DFT results

We ran r2SCAN meta-GGA on an O atom (neighbours Zn at 1.94 Å (which has 3 O), In at 2.07 Å (6 O), In at 2.10 Å (5 O); 2.61 Å from the defect) at interstitial H (charge -1; as H on metal; nearest metals Zn at 1.8 Å, In at 1.9 Å, Zn at 2.5 Å, Ga at 2.8 Å and In at 3.1 Å) in amorphous InGaZnO4 of low density (5.53 g/cm³) (remark: not checked against measurements; a learned potential made the glass; usually not the lowest form at this charge; without the cell's charged background, about 0.2 eV higher per unit of positive charge; with the core hole its sign may differ) and found that its initial-state O 1s binding-energy shift (relative to its element's mean in the defect-free film) is -0.57 eV and its initial-state O 1s binding-energy shift (relative to the same atom without the defect) is -0.57 eV.